Compound; Case; Theory; Remark; Substitutional-solute segregation energy to the TiSi2 fracture surface from bulk TiSi2 (negative for favorable segregation) [eV]
Al substituting for Ti at the coincidence interface of C54 TiSi2(001) with Ru(0001); one solute per 0.79 nm² of interface, 1:3 commensurate surface cells, twist angle 29.9°, in-plane strains of 2% and 1.4% in Ru, axes chosen so that a < b < c; DFT (r2SCAN); "not checked against measurements; an idealized interface, with no sites tried inside the Ru; the conductor would break within itself first"; -2.12
Cl substituting for Ti at the metastable form of the coincidence interface of C54 TiSi2(001) with N-terminated TiN(111); one solute atom per 1.38 nm², matched at 7:19 surface cells, rotated by 4.2°, TiN strained by -3.1% and -3.6%, with a the shortest axis and c the longest; DFT (r2SCAN); "not checked against measurements; an idealized interface, with no sites tried inside the TiN; the clean interface may be only metastable; the fracture surfaces are metastable; the host has moments that may be an artifact; the conductor would break within itself first"; -8.17